LaScO₃ (P2₁/m) was studied in LDA, where its softest optical mode frequency at q = 0 (negative if unstable) equals 106.7 cm^-1.
V₅Pt (Cmmm) was studied in HSE06, where its calculated bandgap equals 0.00 eV.
Within r²SCAN, Ca₂NiPtGa (Imm2) (at p = 1.5 GPa) is found to have an a of 4.112 Å, a b-axis lattice constant of 8.834 Å, a c of 5.434 Å, a mass density of 6.792 g/cm^3, a mean distance to the closest neighbouring atom of 2.668 Å and a smallest first-neighbour distance of calcium of 2.981 Å.
Zr₈Co₂CuNi (P422) was studied in PET-OMat-S (machine-learned potential), where its elastic modulus C44 equals 27.61 GPa, its Voigt-Reuss-Hill Poisson ratio ν_VRH equals 0.420, its polycrystalline longitudinal elastic wave velocity vl equals 4.200 km s⁻¹, its transverse acoustic velocity vT in polycrystalline form equals 1.562 km s⁻¹ and its Debye temperature from elastic wave velocities equals 199.4 K.
Within SevenNet-0 (machine-learned potential), W₂Cu (P-3m1) is found to have an enthalpy of formation of 0.27 eV atom⁻¹.
Within PBEsol, Ti₃RuNiCu (P4mm) is found to have an average volume per atom of 13.7 Å³/atom.
Within DD-r2SCANH, Cs₂BaCaZnSe₄ (Cm) is found to have a calculated bandgap of 3.41 eV.
AgAlSiSe₄ (I-4) (+2% [001] uniaxial strain) was studied in r²SCAN, where its calculated Eg^dir equals 2.705 eV.
Within r2SCAN+SOC, MgYAlSn2 (P3m1) is found to have an electronic DOS in a window of about ±0.2 eV centered on the Fermi energy of 0.156 states/eV per atom.
Within r²SCAN, K2PBr5 (I4mm) is found to have an electron band mass of 0.58 m₀.
In₂NP (R3m) was studied in PBEsol, where its enthalpy of formation equals 0.06 eV atom⁻¹.
CsKAuP (P21/m) (at 2 GPa) was studied in PBEsol (remark: doubtful), where its mean clamped-ion dielectric constant equals 7.984 and its orientationally averaged refractive index in the long-wavelength limit equals 2.825.